SiGeO4 (Cmmm, orthorhombic) by DFT-PBE → mean atomic volume 8.9 Å³ per atom